Crystal  Space group  Case  Method  Remark  Result
bismuth osmium oxide BiOs<sub>2</sub>O<sub>6</sub>  No. 15  189Os Mössbauer effect  r²SCAN  -  quadrupole coupling eQV_zz at the Os site 12.13 mm/s; EFG V<sub>zz</sub> (Os) 17.0 ×10²¹ V/m²; electric field gradient asymmetry η at the osmium nucleus 0.76
Au-Bi compound Au<sub>3</sub>Bi  No. 194  197Au Mössbauer effect  r²SCAN  -  Au quadrupole splitting -1.01 mm/s; EFG V<sub>zz</sub> (Au) -9.13 ×10²¹ V/m²; electric field gradient asymmetry η at the gold nucleus 0.50
gadolinium iridium germanide GdIrGe  No. 62  -  r²SCAN  -  EFG V<sub>zz</sub> (Ir) 13.3 ×10²¹ V/m²; electric field gradient asymmetry η at the iridium nucleus 0.80
Mg-Cr-Pd compound MgCrPd<sub>14</sub>  No. 123  -  r2SCAN + spin-orbit coupling  -  orbital moment μ<sub>L</sub> of Cr for spins parallel to the c axis 0.030 Bohr magnetons; orbital magnetic moment of chromium with spins along [110] 0.034 Bohr magnetons
Ge4Se3S  P-1  -  HSE06 + spin-orbit coupling  -  intrinsic Seebeck coefficient at 600 K with DOS scattering -574 uV/K
Ta2Ru3Pt2  C2/m  -  r²SCAN  -  electric field gradient asymmetry η at the tantalum nucleus 0.63; EFG V<sub>zz</sub> (Pt) 5.27 ×10²¹ V/m²; electric field gradient asymmetry η at the platinum nucleus 0.24
Ca-La-Bi compound CaLa<sub>3</sub>Bi<sub>4</sub>  No. 221  -  r2SCAN+rVV10  -  N(E<sub>F</sub>) including spin-orbit coupling 0.42 per eV per atom
PtS2  R-3m  Br on S's site  HSE  -  ε(+/0) − E<sub>v</sub> 1.32 eV; E<sub>c</sub> − ε(+/0) 0.75 eV; ε(0/-) − E<sub>v</sub> 1.88 eV; E<sub>c</sub> − ε(0/-) 0.20 eV
Sr2SnS3F2  Pnma  electrons  r2SCAN + spin-orbit coupling  -  thermoelectric power at room temperature and a carrier density of 1e+18 cm⁻³ -467 uV/K; thermoelectric power at room temperature and a carrier density of 1e+19 cm⁻³ -274 uV/K; thermoelectric power at room temperature and a carrier density of 1e+20 cm⁻³ -115 uV/K; thermoelectric power at room temperature and a carrier density of 1e+21 cm⁻³ -27 uV/K
tetragonal TiSrO<sub>3</sub>  No. 140  Nb dopant on a Ti site (Nb<sub>Ti</sub>), in the growth regime where the defect forms most readily  r2SCAN with HSE06 band edges  further charges may be stable; By its imaginary polar vibration the perfect crystal would distort at 0 K, and these numbers are for the undistorted form  formation energy (charge +1, Fermi level at VBM) -3.25 eV; formation energy (charge 0, Fermi level at VBM) 0.13 eV
cinnabar (HgS)  No. 154  -  r2SCAN+rVV10  -  EFG V<sub>zz</sub> (Hg) -60.3 ×10²¹ V/m²; electric field gradient asymmetry η at the mercury nucleus 0.08; size of the Hg NMR quadrupolar coupling C<sub>Q</sub> 564 MHz; highest-frequency Hg NQR line 282 MHz
W2Se3S  P-6m2  holes  HSE06 + spin-orbit coupling  -  maximum S²σ/τ at room temperature 7.6 ×10¹⁰ W/(m K² s); maximum S²σ/τ at 600 K 17 ×10¹⁰ W/(m K² s); maximum S²σ/τ at 900 K 27 ×10¹⁰ W/(m K² s)
La-Pt-Ga compound La<sub>6</sub>PtGa<sub>2</sub>  No. 189  -  r²SCAN  -  EFG V<sub>zz</sub> (Pt) 1.45 ×10²¹ V/m²; electric field gradient asymmetry η at the platinum nucleus 0.00
titanium tin antimonide Ti<sub>6</sub>SnSb  No. 200  -  r²SCAN  -  Curie-Weiss temperature θ<sub>CW</sub> 243 K
Ti-Nb-V compound TiNbV  No. 129  -  r2SCAN + spin-orbit coupling  -  orbital moment μ<sub>L</sub> of Ti for spins parallel to the c axis -0.013 Bohr magnetons; orbital moment μ<sub>L</sub> of Nb for spins parallel to the c axis -0.002 Bohr magnetons; orbital magnetic moment of titanium with spins along the a axis -0.009 Bohr magnetons; orbital magnetic moment of niobium with spins along the a axis 0.001 Bohr magnetons
Ni<sub>2</sub>GeSe<sub>3</sub>  No. 44  -  r2SCAN + spin-orbit coupling  -  anisotropy constant K 0.065 MJ/m³; anisotropy energy E<sub>ani</sub> 0.025 meV per magnetic atom
Ca-La-Mg-Ir compound CaLa<sub>2</sub>MgIr  No. 123  193Ir Mössbauer effect  r²SCAN  -  Ir quadrupole splitting -8.16 mm/s; EFG V<sub>zz</sub> (Ir) -52.9 ×10²¹ V/m²; electric field gradient asymmetry η at the iridium nucleus 0.00
Zr3Br2Cl4  P3m1  -  r2SCAN+rVV10 shifted to the HSE06 gap  -  589 nm absorption coefficient due to k-conserving transitions 18 per μm; ideal solar conversion efficiency of a 0.5 micron thick PV cell without phonon-assisted absorption 10.7 %
cesium yttrium plutonium oxide Cs<sub>3</sub>Y<sub>3</sub>PuO<sub>8</sub>  No. 166  -  r²SCAN  -  calculated band gap in the presence of spin-orbit coupling 0.88 eV
Na<sub>4</sub>Sn<sub>4</sub>C<sub>6</sub>O<sub>12</sub>F<sub>6</sub>  No. 2  -  r2SCAN shifted to the HSE06 gap  -  lowest photon energy with direct absorption coefficient α<sub>dir</sub> ≥ 10 μm⁻¹ 4.83 eV
Mg-Au-In compound Mg<sub>6</sub>AuIn<sub>2</sub>  No. 189  -  r²SCAN  -  EFG V<sub>zz</sub> (Au) 17.5 ×10²¹ V/m²; electric field gradient asymmetry η at the gold nucleus 0.00; size of the Au NMR quadrupolar coupling C<sub>Q</sub> 231 MHz; highest-frequency Au NQR line 116 MHz
Zr-Mn-Pt compound Zr<sub>2</sub>MnPt  No. 123  -  r²SCAN  -  universal anisotropy index A^U 0.19
magnesium sulfide MgS  No. 160  hole carriers  r2SCAN + spin-orbit coupling  -  maximum S²σ/τ at room temperature 9.3 ×10¹⁰ W/(m K² s); maximum S²σ/τ at 600 K 30 ×10¹⁰ W/(m K² s); maximum S²σ/τ at 900 K 50 ×10¹⁰ W/(m K² s)
chalcopyrite-type FeAgS<sub>2</sub>  -  -  r2SCAN + spin-orbit coupling  -  anisotropy constant K 0.036 MJ/m³; anisotropy energy E<sub>ani</sub> 0.019 meV per magnetic atom
WS2  P-6m2  holes  HSE06 + spin-orbit coupling  -  (S²σ/τ)_max at room temperature subject to abs(S) ≥ 100 μV/K 2.8 ×10¹⁰ W/(m K² s); (S²σ/τ)_max at T = 600 K subject to abs(S) ≥ 100 μV/K 11 ×10¹⁰ W/(m K² s)
FeO<sub>2</sub>F<sub>2</sub>  No. 2  -  r2SCAN+U+rVV10  -  EFG V<sub>zz</sub> (F) -4.58 ×10²¹ V/m²; electric field gradient asymmetry η at the fluorine nucleus 0.28
Zr-Co-Ir compound Zr<sub>5</sub>Co<sub>2</sub>Ir  No. 140  -  r²SCAN  -  EFG V<sub>zz</sub> (Ir) -6.90 ×10²¹ V/m²; electric field gradient asymmetry η at the iridium nucleus 0.00
europium gold aluminum silicide Eu<sub>2</sub>Au<sub>3</sub>Al<sub>4</sub>Si<sub>2</sub>  No. 65  -  r²SCAN  -  electric field gradient asymmetry η at the europium nucleus 0.07; electric field gradient asymmetry η at the silicon nucleus 0.23
calcium bismuth fluoride Ca<sub>2</sub>BiF  No. 14  C dopant on a Bi site (C<sub>Bi</sub>)  HSE  further charges may be stable  ε(0/-) − E<sub>v</sub> 0.35 eV; E<sub>c</sub> − ε(0/-) 1.21 eV
CaY3  P-6m2  -  r²SCAN  -  single-crystal elastic constant C33 75.3 GPa
calcium rhodium phosphide Ca<sub>5</sub>Rh<sub>19</sub>P<sub>12</sub>  No. 189  -  r²SCAN  -  energy of the lowest-lying plasmon 19.49 eV; bandwidth of hyperbolic dispersion 0.00 eV
Pb(001) on WC-ended W2C(110) (ζ-Fe2N structure)  -  -  r2SCAN+rVV10  -  work of adhesion (lesser of the work of separation and twice the metal surface energy) 1.03 J/m²